## La₂Au₃Al₄Sb [No. 115]
r2SCAN results
formation energy per atom: -0.75 eV atom⁻¹

## Cs₂SrZnCl₆ [No. 225]
r2SCAN+rVV10 results
formation energy per atom: -2.27 eV atom⁻¹

## KNi₄(PO₄)₃ [No. 58]
r2SCAN+U results
formation energy per atom: -2.08 eV atom⁻¹

## Mg₂CdSnCl₈ [No. 10]
r2SCAN+rVV10 results
formation energy per atom: -1.72 eV atom⁻¹

## CoV₃O₈ [No. 1]
r2SCAN+U results
formation energy per atom: -2.17 eV atom⁻¹

## RbNp2Cl8 [P-1]
r2SCAN+rVV10 results
formation energy per atom: -2.37 eV atom⁻¹

## Ti₃TaPd₂ [No. 123]
r2SCAN results
formation energy per atom: -0.37 eV atom⁻¹

## SrLaIrO₆ [No. 163]
r2SCAN results
formation energy per atom: -2.03 eV atom⁻¹

## Ag₇Au [No. 225]
r2SCAN results
formation energy per atom: -0.03 eV atom⁻¹

## Pr₃Ni₆Si₂ [No. 229]
r2SCAN results
formation energy per atom: -0.48 eV atom⁻¹

## Sc₃Pd₄Cu [No. 166]
r2SCAN results
formation energy per atom: -0.76 eV atom⁻¹

## Mg₂Ga₃ [No. 127]
r2SCAN results
formation energy per atom: -0.10 eV atom⁻¹